According to r2SCAN meta-GGA, Ca₃CdO₄ (Pmmm, No. 47) (-1.5% isotropic strain within the (001) plane) has a length of lattice vector a of 3.330 angstrom, a unit-cell parameter b of 4.702 angstrom, a cell length c of 6.786 angstrom, a mass density of 4.635 g/cc, a mean NN distance of 2.351 angstrom and a min. O–1NN distance of 2.351 angstrom.
According to r²SCAN-L, MgZr₂C (P6₃/mmc, No. 194) has an E_f of -0.53 eV/atom.